Computed values

GGA-PBEsol predicts that Sr2PdCuAs2 (P-6m2) (remark: doubtful) has a density of states within about 0.4 eV of the Fermi level of 0.268 states/eV per atom.
r2SCAN meta-GGA gives Mg-site In in cubic MgZrPtPd (F-43m, no. 216) (1 in 8) a density of states within about 0.4 eV of the Fermi level of 0.561 states/eV per atom.
r2SCAN+SOC predicts that a neutral Te vacancy (site 1 of 6) in triclinic Cd5HgTe6 (P1, no. 1) (24-atom cell, from the pure elements) (remark: doubtful: it includes the strain energy of another functional's geometry) has a formation energy of 2.8 eV.
DFT-LDA gives the (10-10) hexagonal Mg3PtAl3Ge2 surface (P-62m, no. 189) (11.7 Å film) a density of states within about 0.2 eV of the Fermi level of 0.232 states/eV per atom.